| formula | symmetry | theory | electron effective mass for density of states calculations [m_0] | electron effective density of states (Nc) at 300 K [cm^-3] | separation between the lowest conduction band and the next one of the same spin [eV] | hole effective mass mh* [m_0] | valence-band density-of-states effective mass [m_0] | valence-band effective DOS at 300 K [cm^-3] |
|---|---|---|---|---|---|---|---|---|
| ScIn2VO6 | R3 | r²SCAN+U | 0.49 | 8.6e+18 | 0.27 | 7.4 | 8.6 | 6.4e+20 |